According to DFT (r2SCAN), Mn4InC2As (P-6m2) has a 11 component of the elastic stiffness tensor in Voigt notation of 258 GPa, a 12 component of the elastic stiffness tensor in Voigt notation of 82.8 GPa, a 13 component of the elastic stiffness tensor in Voigt notation of 81.4 GPa, a 33 component of the elastic stiffness tensor in Voigt notation of 254 GPa and a 44 component of the elastic stiffness tensor in Voigt notation of 86.1 GPa. According to DFT (r2SCAN), CaPd5As2 (Immm) has a plasma frequency of 3.30 eV, a vF,rms of 3.25 ×10⁵ m/s, a ρλ of 16.7 ×10⁻¹⁶ Ω m², a minimum plasma frequency of 2.93 eV, a largest principal value of ωp of 3.62 eV and a product of resistivity and electron mean free path along the most favourable axis of 14.4 ×10⁻¹⁶ Ω m². According to DFT (r2SCAN), Fr2ZnF6 (Fm-3m) has a magnitude of the spin contribution to the zinc magnetic moment in the presence of SOC of 0.44 μB and a magnitude of the spin contribution to the fluorine magnetic moment in the presence of SOC of 0.25 μB. According to DFT (r2SCAN), La3Ga3Si2 (Cmcm) has a small-sphere absorption in water over the 400–700 nm range of 14 μm²/μm³ and a small-sphere absorption in water over the 700–1350 nm range of 6.3 μm²/μm³. At the r²SCAN+rVV10 level, C12H7Cl3 (P-1) shows a splitting of the top two valence bands of 0.03 eV. According to DFT (r2SCAN), Pd4Pt5Sn4 (I4/m) has an average Bader volume of Pd of 16.4 Å³, an average Bader volume of Pt of 18.8 Å³ and an average Bader volume of Sn of 14.8 Å³. At the r²SCAN+rVV10 level, SbP2 (C2/m) shows a small-sphere absorption in water over the 400–700 nm range of 12 μm²/μm³ and a small-sphere absorption in water over the 700–1350 nm range of 6.4 μm²/μm³. At the DFT (r2SCAN) level, Sc3AsOS (P21/m) shows an average interband ε₂ between 800 and 2500 nm of 17. According to r²SCAN+U, NaUBrCl4 (C2/m) has an absolute value of the nuclear quadrupole coupling constant of bromine of 104 MHz and a maximum bromine nuclear quadrupole resonance (NQR) frequency of 52.8 MHz. According to DFT (r2SCAN), Ba8SrPt4 (C2/m) has a N(EF) with SOC of 0.53 per eV per atom. At the r²SCAN+U level, CaLaCrWO6 (Pc) shows a magnetization of 0.097 T. According to DFT (r2SCAN), ScTiCuGa (F-43m) has a DOS at EF of 0.30 per eV per atom. At the r²SCAN+rVV10 level, Li3CeCl7 (Cm) shows an energy above the convex hull of 58 meV atom⁻¹, a cohesive energy Ec of 3.82 eV atom⁻¹ and a crystallographic density Dx of 2.55 g/cm3. According to hybrid DFT (HSE06), Cs2GeI2Br4 (I4/mmm) has a calculated minimum direct band gap of 0.92 eV, a calculated Eg (with SOC) of 0.75 eV and a calculated smallest same-k valence-to-conduction gap with SOC of 0.75 eV. At the hybrid DFT (HSE06) level, inverse spinel NiAl2O4 (P4122) shows a calculated electronic band gap of 5.56 eV. When NiAl2O4 (spinel, Fd-3m) is measured, the optical gap is 3.34 eV (ceramic, 298 K, UV-Vis absorption). According to r²SCAN shifted to the HSE06 gap, Li2BeCl4 (I-42m) has a photon energy at which the direct absorption coefficient reaches 1 μm⁻¹ of 7.75 eV, a calculated E_onset − Eg of 0.14 eV, a photon energy at which the direct absorption coefficient reaches 10 μm⁻¹ of 8.26 eV, an α_direct at λ = 589 nm of 0.00 per μm and a maximum theoretical PV efficiency for a 0.5-micrometer-thick absorber (direct absorption only) of 0.0 %. At the r²SCAN+rVV10 level, La4As3Te (Pmmm) shows an average Bader charge of La of 1.63 e, an average Bader charge of As of -1.73 e and an average Bader charge of Te of -1.33 e. According to DFT (r2SCAN), Nb3VRu (C2/m) has an electric field gradient Vzz at V of -0.24 ×10²¹ V/m², a vanadium electric field gradient (EFG) asymmetry parameter of 0.40, an absolute value of the nuclear quadrupole coupling constant of vanadium of 0.305 MHz, a maximum vanadium nuclear quadrupole resonance (NQR) frequency of 0.064 MHz, an electric field gradient Vzz at Ru of 3.81 ×10²¹ V/m² and a ruthenium electric field gradient (EFG) asymmetry parameter of 0.67. At the DFT (r2SCAN) level, Ti3Pd4 (I4/mmm) shows a 11 component of the elastic stiffness tensor in Voigt notation of 176 GPa, a 12 component of the elastic stiffness tensor in Voigt notation of 175 GPa, a 13 component of the elastic stiffness tensor in Voigt notation of 137 GPa, a 33 component of the elastic stiffness tensor in Voigt notation of 221 GPa, a 44 component of the elastic stiffness tensor in Voigt notation of 77.8 GPa and a 66 component of the elastic stiffness tensor in Voigt notation of 92.1 GPa. According to DFT (r2SCAN), Ho4Si2O7S3 (I41/amd) has an average Bader charge of Ho of 2.15 e, an average Bader charge of Si of 3.32 e, an average Bader charge of O of -1.61 e and an average Bader charge of S of -1.33 e. At the DFT (r2SCAN) level, Ti2PtGe2 (C2/m) shows a V/N of 16.2 Å^3/atom. According to DFT (r2SCAN), CaMg6Zr (P-6m2) has an average Bader charge of Ca of 1.16 e, an average Bader charge of Mg of 0.52 e and an average Bader charge of Zr of -4.25 e. At the hybrid DFT (HSE06) level, Ba6Ge2O (P21/c) shows a calculated minimum direct band gap of 0.35 eV, a calculated Eg (with SOC) of 0.35 eV and a calculated smallest same-k valence-to-conduction gap with SOC of 0.35 eV. At the hybrid DFT (HSE06) level, BaMnFeF7 (C2/c) shows a calculated minimum direct band gap of 2.80 eV. According to hybrid DFT (HSE06), Tm2Cu2O5 (Pna21) (remark: 4f levels left out) has a calculated minimum direct band gap of 3.65 eV. At the DFT (r2SCAN) level, Y3Mg3Rh2Ag (P-62m) shows an ε1 at 633 nm of -5.0 and an absorptive part ε2 of the complex permittivity for 633 nm light of 19. According to r²SCAN+rVV10, Sr2OBr2 (Ibam) has a heat of formation of -2.70 eV atom⁻¹. According to DFT (r2SCAN), AuSb2P (Pmm2) has a N(EF) with SOC of 0.28 per eV per atom. At the r²SCAN+rVV10 level, Ba8Bi5Te (I-4) shows a partial DOS of Ba 5d states at EF per eV and Ba atom of 0.26, a partial DOS of Bi 6s states at EF per eV and Bi atom of 0.005, a partial DOS of Bi 6p states at EF per eV and Bi atom of 1.35, a partial DOS of Te 5s states at EF per eV and Te atom of 0.006 and a partial DOS of Te 5p states at EF per eV and Te atom of 0.091. At the DFT (r2SCAN) level, YIrPO (P4/nmm) shows an average Bader charge of Y of 2.14 e, an average Bader charge of Ir of -0.45 e, an average Bader charge of P of -0.26 e and an average Bader charge of O of -1.42 e. According to DFT (r2SCAN), TaFe4Ni (F-43m) has a μ_Ta of -0.64 μB, a μ_Fe of 2.42 μB and a μ_Ni of 0.69 μB. According to DFT (r2SCAN), HfZrNb2Ge2 (I4mm) has a 4s-projected electron count per Ge site in the occupied bands of 1.3, an occupied Ge 4s band center relative to the Fermi level of -9.18 eV, a 4p-projected electron count per Ge site in the occupied bands of 3.0 and an occupied Ge 4p band center relative to the Fermi level of -3.06 eV.